Calculated properties

Crystal	Symmetry	Functional	Theoretical band gap [eV]
MnFe3PtNi3	Imm2	HISS	0.00